At the r2SCAN+SOC level, Ba substituting for Hf in Hf2Ge [I4/mcm] (1 in 16) shows a D(E) averaged from about 0.4 eV below to about 0.4 eV above E_F of 0.534 states/eV per atom.